Calculated properties

Compound	Case	Theory	Remark	Result
parallel bilayer of HfSe2 on ZrSe2 with its upper layer shifted 5/12 of the cell's long diagonal from AbC CaB stacking	sites lettered from the bottom, anions in capitals, strained to a common lattice, AbC AbC is at 1/3	r²SCAN+rVV10	not checked against measurements	relative stacking energy (AbC AbC taken as zero) 12.83 meV per unit cell; interlayer spacing d (between the facing atomic planes) 3.176 Å; change in electrostatic potential from the bottom vacuum to the top vacuum 36.4 mV
a parallel bilayer of PtSe2 in AbC CaB stacking	sites lettered from the bottom, anions in capitals	rev-vdW-DF2	not checked against measurements; sensitive to the choice of valence shells	relative stacking energy (AbC AbC taken as zero) 137.96 meV per unit cell; interlayer spacing d (between the facing atomic planes) 3.680 Å
parallel two-layer stack with HfS<sub>2</sub> (AbC) below and PtSe<sub>2</sub> (BcA) above	bottom-up stacking notation, uppercase anions, strained into a commensurate 1×1 cell	DFT-LDA	not checked against measurements	relative stacking energy (AbC AbC taken as zero) 25.58 meV per unit cell; interlayer spacing d (between the facing atomic planes) 2.952 Å; change in electrostatic potential from the bottom vacuum to the top vacuum 67.6 mV; ω<sub>shear</sub> (rigid layers) 12.1 cm⁻¹; rigid-layer compressional mode frequency 28.8 cm⁻¹
AbC BcA stacking configuration of parallel bilayer PtS<sub>2</sub>	bottom-up stacking notation, uppercase anions	DFT-LDA	not checked against measurements	relative stacking energy (AbC AbC taken as zero) 99.11 meV per unit cell; interlayer spacing d (between the facing atomic planes) 2.899 Å; ω<sub>shear</sub> (rigid layers) 13.5 cm⁻¹; rigid-layer compressional mode frequency 31.6 cm⁻¹
a parallel bilayer of SnSe2 midway between AbC AbC and AbC BcA stacking	sites lettered from the bottom, anions in capitals	r²SCAN+rVV10	not checked against measurements	relative stacking energy (AbC AbC taken as zero) 25.37 meV per unit cell; interlayer spacing d (between the facing atomic planes) 3.289 Å